DFT results

Crystal	Space group	Case	Functional	Remark	Unpaired electron count excluding 4f shells at charge -1
orthorhombic TbErAg2Se4	Cmm2, No. 35	substitutional manganese on the erbium site	r2SCAN with HSE06 band edges	further charges may be stable	5